{"compound": "a-HfO2/a-SiO2 stack", "system": "interstitial O (charge -2; 2.8 Å into the amorphous HfO2 from the interface; nearest its centre are O at 0.0 Å, Hf at 2.0 Å and Hf at 2.3 Å) in a stack", "method": "PBEsol on HSE06 geometries", "remark": "atoms' shifts narrowly missed their lab check; one small model of the interface; includes a wider rearrangement of the stack; atoms move off their sites", "defect-induced initial-state Hf 4f core-level shift for one atom 2.0 Å from the defect center [eV]": -0.61, "defect-induced Hf 4f core-level binding energy shift (initial-state approximation, single atom at 2.3 Å from the defect centre, lower-valued of 2 groups there) [eV]": -0.83, "defect-induced Hf 4f core-level binding energy shift (initial-state approximation, single atom at 2.3 Å from the defect centre, higher-valued of 2 groups there) [eV]": -0.45, "defect-induced initial-state O 1s core-level shift for one atom 2.4 Å from the defect center [eV]": -0.51, "defect-induced initial-state O 1s core-level shift for one atom 2.5 Å from the defect center [eV]": -0.34, "defect-induced O 1s BE shift without final-state effects (mean of 2 atoms 2.6 Å from the defect center) [eV]": -0.41}
{"compound": "HfO2/SiO2 on Si(110)", "system": "O vacancy (charge 0; 4.8 Å into the amorphous HfO2 from the SiO2/HfO2 interface nearest the channel's upper face; nearest its centre are Hf at 1.9 Å, Hf at 2.1 Å and O at 2.5 Å) in a stack", "method": "PBEsol on HSE06 geometries", "remark": "atoms' shifts narrowly missed their lab check; one small model of the interface", "defect-induced initial-state Hf 4f core-level shift for one atom 1.9 Å from the defect center [eV]": 0.01, "defect-induced initial-state Hf 4f core-level shift for one atom 2.1 Å from the defect center [eV]": -0.13, "defect-induced initial-state O 1s core-level shift for one atom 2.5 Å from the defect center [eV]": 0.29, "defect-induced initial-state Hf 4f core-level shift for one atom 2.6 Å from the defect center [eV]": -0.03, "defect-induced initial-state O 1s core-level shift for one atom 2.7 Å from the defect center [eV]": 0.42, "defect-induced O 1s core-level binding energy shift (initial-state approximation, single atom at 2.8 Å from the defect centre, lower-valued of 2 groups there) [eV]": 0.01}
{"compound": "sandwich of m-phase HfO2(010) between molybdenum (110) slabs (oxygen content raised by 5.6 atoms per nm²)", "system": "interstitial O (3.8 Å into the monoclinic HfO2(010) from the electrode's outer plane; nearest its centre are O at 0.0 Å, Hf at 2.1 Å and Hf at 2.1 Å) in a stack", "method": "PBEsol on r2SCAN geometries", "remark": "atoms' shifts narrowly missed their lab check; one small model of the interface; includes a wider rearrangement of the stack; atoms move off their sites", "initial-state Hf 4f core-electron binding energy shift (ΔCEBE) induced by the defect on one atom lying 2.1 Å from its centre, the 3rd of 3 classes at that radius from highest to lowest value [eV]": -0.13, "initial-state contribution to the defect-induced Hf 4f binding-energy shift ΔE_B of an individual atom 2.1 Å from the defect center (algebraically 2nd highest of 3 distinct shifts at that distance) [eV]": -0.04, "defect-induced ΔE_B(Hf 4f) (initial state, one atom 2.1 Å from the defect center, highest of 3 distinct values there) [eV]": 0.07, "defect-induced initial-state O 1s core-level shift for one atom 2.5 Å from the defect center [eV]": 0.01, "defect-induced initial-state O 1s core-level shift for one atom 2.6 Å from the defect center [eV]": 0.02, "defect-induced initial-state O 1s core-level shift for one atom 2.7 Å from the defect center [eV]": -0.01}